| compound | space group | system | method | lowest zone-center optical phonon frequency (negative if imaginary) [1/cm] |
|---|---|---|---|---|
| rhombohedral sodium aluminum sulfide NaAlS2 | R-3m, No. 166 | - | GGA-PBEsol | -103.5 |
| rhombohedral cadmium hafnium arsenide CdHfAs2 | R-3m, No. 166 | cell parameters taken from MgHfAs2 | GGA-PBEsol | 77.38 |
| cubic lithium copper selenide LiCuSe | F-43m, No. 216 | - | SG4 | 134.2 |
| orthorhombic Si2Ge3C | Imm2, No. 44 | under +0.75% shear between [010] and [100] | r2SCAN meta-GGA | 106.2 |